Calculated properties

Crystal, Symmetry, System, Method, Calculated minimum vertical band gap [eV]
ordered InP0.5As0.5, #156, in the In2PSb lattice, HSE06, 0.154